Simulation summary

At the LDA level, a MoRu(11-20) slab [P-6m2] (8.3 Å film) shows a work function of 4.47 eV.
At the PBEsol level, a PtAu(11-20) slab [R-3m] (8.4 Å film) shows a work function of 5.29 eV.
According to r²SCAN, a WPt3(100) slab [I4/mmm] (5.9 Å film) has a work function of 5.33 eV.
According to r²SCAN, a hexagonal MoP(11-20) slab (8.0 Å film) has a work function of 4.54 eV.
When VO2 (P21/c) is measured, the work function is 4.81 eV. According to PBE, a rutile VO2(001) slab [P4_2/mnm] (5.7 Å film) has a work function of 4.86 eV.
At the r²SCAN level, the (100) surface of gamma-TiCu [P4/nmm] (7.8 Å film) shows a work function of 3.54 eV.
In experiments on PtSi (Pnma), the work function is 5.4 eV (approximate mid-value of reported values). At the PBE level, an orthorhombic PtSi(010) slab (5.5 Å film) shows a work function of 4.80 eV.
At the AM05 level, the (010) surface of SnGe4Si [Imm2] (4.1 Å film, hydrogen-capped) (remark: doubtful) shows a work function of 4.82 eV.
Experiment gives V2O3 (R-3c) a work function of 4.9 eV (photoemission spectroscopy). At the RPBE level, a rhombohedral V2O3(0001) slab (7.1 Å film) shows a work function of 3.08 eV.
At the r²SCAN level, a δ′-Ti2N(101) slab [I4_1/amd] (11.2 Å film) shows a work function of 2.80 eV.
As measured, PbS (Fm-3m) has a work function of 4.8 eV. At the PBE level, the (110) surface of galena (PbS) [Fm-3m] (6.3 Å film) shows a work function of 4.23 eV.
Experimentally, WN (phase not stated) has a work function of 5 eV. According to PBE, a WN(10-10) slab [P6_3mc] (5.1 Å film) has a work function of 4.89 eV.